Gallium at the germanium position (3-fold site) in Cr$_{3}$Ge$_{2}$ in P-6m2 (1 in 12) was studied in DFT (r2SCAN), where its DOS within ~0.4 eV of E$_{F}$ equals 0.671 states/eV per atom.
A (11-20) slab of ordered Hf$_{0.5}$Zr$_{0.5}$N in P-6m2 (7.9 Å film) was studied in DFT (PBE), where its ⟨d$_{NN}$⟩ equals 2.169 Å, its film thickness measured between the outermost atomic centers equals 6.328 Å and its minimum distance between any two atoms equals 2.073 Å.